Computed values

With PBE, we obtain for Ga3AlAs2Bi2 (Cm) a volume of 28 Å³ per atom.